{"compound": "Cs2PtI6", "space_group": "Fm-3m", "system": "+1.5% biaxial strain in the (111) plane, other dimensions held", "method": "r²SCAN", "remark": "doubtful", "hole mass (harmonic mean over directions) [m_e]": 0.983}
{"compound": "orthorhombic Li2Al2SeS3", "space_group": "Amm2", "system": "P1-ordered, unlike-pair fraction 50%", "method": "optB88-vdW", "remark": "doubtful", "hole mass (harmonic mean over directions) [m_e]": 1.390}
{"compound": "C16H8Te3", "space_group": "P212121", "method": "HSE06+D3(BJ)", "remark": "doubtful", "hole mass (harmonic mean over directions) [m_e]": 2.361}
{"compound": "SrMgS2", "space_group": "Pmmn", "method": "DFT-LDA", "hole mass (harmonic mean over directions) [m_e]": 0.614}
{"compound": "orthorhombic PbSnS2", "space_group": "Amm2", "system": "under biaxial strain of +1% in the (001) plane", "method": "rVV10", "hole mass (harmonic mean over directions) [m_e]": 0.238, "energy relative to the unstrained cell [meV/atom]": 1.903, "mean in-plane stress, positive in tension [GPa]": 1.146}
{"compound": "monoclinic XeC2O4F2", "space_group": "C2/m", "method": "HSE06+D3(BJ)", "remark": "doubtful", "hole mass (harmonic mean over directions) [m_e]": 7.113}
{"compound": "C18H8N4O2", "space_group": "C2/m", "system": "at 4 GPa", "method": "HSE06+D3", "remark": "doubtful", "hole mass (harmonic mean over directions) [m_e]": 1.573}
{"compound": "Sb4SSe3Te2", "space_group": "R3m", "system": "-3% biaxial strain in the (0001) plane, other dimensions held", "method": "r2SCAN+D3(BJ)", "remark": "doubtful: the gap is so narrow that the bands may be inverted", "hole mass (harmonic mean over directions) [m_e]": 0.243}
{"compound": "monoclinic Rb2AsGeH", "space_group": "P2_1/m", "method": "SG4", "remark": "doubtful: the gap is so narrow that the bands may be inverted", "hole mass (harmonic mean over directions) [m_e]": 0.277}
{"compound": "trigonal PbP2O6", "space_group": "P-31m", "system": "pressure: 7.5 GPa", "method": "GLLB-SC", "hole mass (harmonic mean over directions) [m_e]": 0.620}
{"compound": "β-krypton(II) fluoride", "system": "pressure: 8 GPa", "method": "r2SCAN+rVV10", "hole mass (harmonic mean over directions) [m_e]": 1.435}
{"compound": "rhombohedral SiCl3", "space_group": "R-3", "method": "vdW-DF2", "remark": "doubtful", "hole mass (harmonic mean over directions) [m_e]": 2.277}
{"compound": "tetragonal AISe", "space_group": "P4_2/m", "system": "uniaxial strain ε = -1% along [100]", "method": "vdW-DF2", "hole mass (harmonic mean over directions) [m_e]": 1.242}
{"compound": "monoclinic LaMoN3", "space_group": "P2_1/m", "system": "+2% (001) biaxial strain, out-of-plane dimension fixed", "method": "r²SCAN", "remark": "doubtful", "hole mass (harmonic mean over directions) [m_e]": 1.529}
{"compound": "monoclinic Ga2Al2NP3", "space_group": "Cm", "system": "under biaxial strain of +1% in the (100) plane", "method": "r²SCAN", "hole mass (harmonic mean over directions) [m_e]": 0.286, "energy relative to the unstrained cell [meV/atom]": 2.627, "mean in-plane stress, positive in tension [GPa]": 2.365}
{"compound": "RbIBr2", "space_group": "R-3m", "system": "+2.4% uniaxial strain along [0001], other dimensions held", "method": "GGA-PBEsol", "hole mass (harmonic mean over directions) [m_e]": 2.020, "energy relative to the unstrained cell [meV/atom]": 1.391, "uniaxial stress, positive in tension [GPa]": 0.344}